First-principles data

r2SCAN gives ordered Sn0.5Si0.5O2 in Cmmm, orthorhombic a cell length a of 6.254 angstrom, a b-axis length of 6.426 angstrom, a c-axis length of 2.950 angstrom, a ρ_calc of 5.904 g/cm³, an average distance from each atom to its closest neighbor of 1.834 angstrom and a shortest interatomic distance of 1.753 angstrom.